Computed values

Calculations on a 4-atom Ti cluster on Si(111), with one CH3 on each top Si atom (lowest form found, unreacted with the surface) with HSE06+D3(BJ)//r²SCAN+rVV10 (remark: the same calculation in r2SCAN+rVV10 missed its lab check; a much lower form may have been missed; rests on an intact structure that is metastable against reacting with the surface; the program warned about an electronic state) yield a binding energy per atom against free atoms (positive if bound) of 1.62 eV and an energy to split into adsorbed clusters of 2 and 2 atoms of 0.20 eV.
Calculations on Pt cluster with 6 atoms on Ru(0001) (most stable configuration found, no reaction with the surface) with DFT (PBEsol) (remark: the same calculation in r2SCAN+rVV10 missed its lab check; a larger cell may hold a lower, longer shape; the program warned about an electronic state) yield a binding energy per atom against free atoms (positive if bound) of 6.33 eV.